DFT results

According to DFT (PBEsol), wurtzite AlP(10-10) (thickness t = 6.7 Å) has a VBM depth below vacuum of 5.8 eV.